DFT results

formula; symmetry; theory; resistivity × MFP, worst axis [×10⁻¹⁶ Ω m²]
RhPd3Sb2; C2/m; DFT (r2SCAN); 20.3
La6SnBi5; C2/m; r2SCAN+rVV10; 38.3
LaIrGe; Pnma; DFT (r2SCAN); 22.9
La2PdGe; P21/m; DFT (r2SCAN); 92.2
LaIrSb2; Cmmm; r2SCAN+rVV10; 99.0
SrCaY2S4; P2/m; DFT (r2SCAN); 24.6
La2CuGe; P21/m; DFT (r2SCAN); 62.4
PtCuZn2; Pmmn; DFT (r2SCAN); 13.2
Ca2NiAl4Sn2; I4/mmm; DFT (r2SCAN); 56.5
LaCu4Zn8; I4/mmm; DFT (r2SCAN); 14.2
Sc6AsP2S3; C2/m; DFT (r2SCAN); 18.9
Pd15CuZn4; P4/mmm; DFT (r2SCAN); 8.36